Computed values

gas-phase reaction W(NEtMe)5 → W(NHMe)(NEtMe)4 + C2H4 by ωB97M(2)//PBE0-D3(BJ) (remark: not checked against measurements) -> 298 K reaction enthalpy 73.4 kJ/mol